Calculated properties

| crystal | space group | functional | result |
|---|---|---|---|
| Co<sub>3</sub>NiSi<sub>8</sub> | Pm-3m, cubic | LDA | volumetric mass density 5.18 g/cm3; E<sub>compound</sub> − E<sub>competing</sub> phases -10 meV/atom; N(E<sub>F</sub>) 0.27 per eV per atom |
| Sr<sub>4</sub>TcO<sub>6</sub> | R-3c, rhombohedral | r2SCAN | bulk modulus 103 GPa |
| Pb<sub>6</sub>Y<sub>2</sub>HfSn<sub>2</sub>Te<sub>13</sub> | P-1, triclinic | DD-RSH-CAM with spin-orbit coupling | calculated electronic band gap 0.91 eV |
| HgZr<sub>3</sub>N<sub>2</sub> | P6<sub>3</sub>/mmc, hexagonal | r2SCAN | volume 15.6 Å^3/atom |
| RbCa<sub>5</sub>Nb<sub>6</sub>O<sub>19</sub> | Pmc2<sub>1</sub>, orthorhombic | r2SCAN | volume 13.3 Å^3/atom |
| Ag<sub>3</sub>Sn<sub>5</sub>P<sub>6</sub> | I-43m, cubic | DD-RSH-CAM with spin-orbit coupling | calculated DD-RSH-CAM E<sub>g</sub>(min. direct) − E<sub>g</sub>(fundamental) 0.03 eV |
| 1T-CrSe<sub>2</sub> | - | r2SCAN | net magnetic moment μ 0.77 μB/atom |
| RbMgAlP<sub>2</sub> | P2<sub>1</sub>/c, monoclinic | r2SCAN | net magnetic moment μ 0.00 μB/atom |